| Crystal | Symmetry | System | Method | Remark | E_form [eV] |
|---|---|---|---|---|---|
| BaRhAl6 | P4/mmm | neutral Rh vacancy, 32-atom cell, from the pure elements | rVV10 | doubtful: it includes the strain energy of another functional's geometry | 3.06 |